| Formula | Symmetry | System | Method | Remark | Result |
|---|---|---|---|---|---|
| SnSiGe2 | P1 | neutral Ge vacancy (site 3 of 8), 32-atom cell, from the pure elements | mBEEF | doubtful: it includes the strain energy of another functional's geometry | defect formation enthalpy ΔHf 2.31 eV |
| Bi₂Sb₂Ga₂Te₉ | C2/m, monoclinic | - | r2SCAN+rVV10 | doubtful: it includes the strain energy of another functional's geometry | E_form -0.18 eV atom⁻¹ |
| WO₂ | P2₁/c, monoclinic | - | TM | - | mean density of states in a window of roughly ±0.4 eV centred on EF 0.190 states/eV per atom |
| Sc3P2 | Pnma | (010) surface, 3.7 Å film | r²SCAN | - | mean density of states in a window of roughly ±0.2 eV centred on EF 1.534 states/eV per atom |